At the HSE06 ΔSCF level, an O atom (bonded to 2 Si at 1.62 to 1.67 Å with an angle of 128°; 5.7 Å from the defect's centre; 1.0 Å into the amorphous SiO2 from the interface) at interstitial H (charge -1; 4.5 Å into the Si from the interface) in a stack of SiO2 on Si(110) (remark: atoms' shifts narrowly missed their lab check; one small model of the interface) shows a defect-induced shift in the O 1s binding energy of the same atom of -0.31 eV.